r2SCAN meta-GGA predicts that ordered Mg3In0.8Ga0.2 (P4/mmm) has a N(EF) of 0.40 per eV per atom.
r2SCAN meta-GGA predicts that YCo2Ga (Pmma) has a N(EF) of 0.62 per eV per atom.
r2SCAN meta-GGA gives Mg2Pt3Sb (R-3m) a N(EF) of 0.37 per eV per atom.
r2SCAN meta-GGA gives Y2CuSi (Amm2) a N(EF) of 0.68 per eV per atom.
r2SCAN meta-GGA predicts that LaNb2N3 (Immm) has a N(EF) of 0.39 per eV per atom.
r²SCAN+rVV10 gives CsAgCmSe3 (Cmcm) a N(EF) of 0.57 per eV per atom.
r2SCAN meta-GGA predicts that LaHfCo (P4/nmm) has a N(EF) of 0.93 per eV per atom.
r2SCAN meta-GGA predicts that KCoVS3 (P21/m) has a N(EF) of 0.12 per eV per atom.